First-principles data

r2SCAN-D4//ωB97X-D3(BJ) predicts that the gas-phase dissociation As(NH2)(NHtBu)2 → As(NHtBu)2 + NH2 (remark: not checked against measurements) has an energy required to break the bond at T = 0 K of 2.73 eV. r2SCAN-D4//ωB97X-D3(BJ) predicts that the gas-phase dissociation La(iPr-fmd)3 → La(iPr-fmd)2 + iPr-fmd (iPr-fmd: N,N'-diisopropylformamidinato) (remark: not checked against measurements) has an energy required to break the bond at T = 0 K of 4.66 eV. CCSD(T)//ωB97X-D3(BJ) gives the gas-phase dissociation AlH(NiPr2) → Al(NiPr2) + H (remark: not checked against measurements) an energy required to break the bond at T = 0 K of 1.75 eV. B2GP-PLYP-D3(BJ)//ωB97X-D3(BJ) gives the gas-phase dissociation ScCp2H → ScCp2 + H (remark: not checked against measurements) an energy required to break the bond at T = 0 K of 2.92 eV.